Task: estimate the r2SCAN ΔSCF on r2SCAN+rVV10 geometries result for an N atom (in C4H12NSi; bonded to 2 C and Si, and to Ti of the surface) of the adsorbed product of the step SiH2(NEt2)2 → SiH2(NEt2)* + NEt2* on bare TiN(100) (coverage 0.86 per nm²) (remark: not checked against measurements; the program warned about the relaxation's electronic state; the product may have lower forms; the hole is probably overscreened in this small cell).
Answer: core-level N 1s binding-energy shift (relative to N bonded to 2 C and Si in gaseous SiH2(NEt2)2, after adding the adsorbate-free surface's work function) -0.79 eV and final-state (screening) part of the N 1s shift (relative to N bonded to 2 C and Si in gaseous SiH2(NEt2)2, after adding the adsorbate-free surface's work function) -1.95 eV

Q: What does HSE06 give for an added S atom (bonded to 1 Ga at 2.28 Å and 1 In at 2.46 Å with an angle of 110°; 1.0 Å into the In0.5Ga0.5As from the interface) at an As dangling bond (backed by one As, one Ga and one In) with S in place of the As (charge -2; 1.0 Å into the In0.5Ga0.5As from the interface) in a stack of Al2O3/As-terminated In0.5Ga0.5As(001) (remark: one small model of the interface; the alloy is an ordered stand-in; includes a wider rearrangement of the stack)?
A: The IAO partial charge on S in the ground state is -0.44 e.